First-principles data

At the r2SCAN level, an O atom (bonded to 1 In, 1 Ga and 2 Zn; 3.78 Å from the defect) at an O vacancy holding one H (charge -1; as H on metal; the missing O was bonded to 2 In, 1 Ga and 1 Zn; nearest metals Zn at 2.1 Å, Ga at 2.2 Å, In at 2.6 Å, Ga at 3.2 Å and In at 3.2 Å) in amorphous InGaZnO4 of low density (4.75 g/cm³) (remark: such values missed their lab check; a learned potential made the glass; it may ionize in a larger cell; metals trap two of the electrons, and in HSE06 such forms are almost never as stable as charge +1; includes a lasting rearrangement of the glass) shows a nuclear quadrupole coupling constant C_Q of ¹⁷O of -3.33 MHz and an EFG tensor asymmetry of 0.15.